DFT results

MgAs2Te4 [R-3m, #166]; r²SCAN and r²SCAN+rVV10; highest polar longitudinal optical phonon frequency: 262 cm-1
IrSn4 [P3121], at 300 K; r²SCAN; frequency ω at which the normalized cumulative κ_L of 100 nm grains reaches 50%: 42 cm-1; frequency ω at which the normalized cumulative κ_L of 100 nm grains reaches 90%: 104 cm-1
Ca3Ga2N4 [C2/m]; r²SCAN; mean longitudinal optical phonon energy: 67 meV
Pb2As3O6Br [P21/m], holes; HSE06+SOC; Seebeck coefficient at 900 K and a carrier concentration of 1e+18 cm⁻³: 771 μV K⁻¹; Seebeck coefficient at 900 K and a carrier concentration of 1e+19 cm⁻³: 572 μV K⁻¹; Seebeck coefficient at 900 K and a carrier concentration of 1e+20 cm⁻³: 375 μV K⁻¹; Seebeck coefficient at 900 K and a carrier concentration of 1e+21 cm⁻³: 186 μV K⁻¹